Simulation summary

crystal  symmetry  case  functional  remark  result
TiPtSeS2Te  -  sheet  GGA-PBE  doubtful  density of electronic states g(E) within roughly 0.4 eV on either side of the Fermi level 0.236 states/eV per atom
FeAgAs  P4/nmm  -  GGA-PBEsol  -  heat of formation -0.05 eV per atom
PdIrSi2  Pmn21  (100) surface, 3.5 Å film  r²SCAN  -  workfunction 4.73 eV
Mn2CaGe2  I4/mmm  (100) surface, 5.9 Å film  CHGNet 0.3.0 (machine-learned potential)  -  specific surface energy 0.93 J/m^2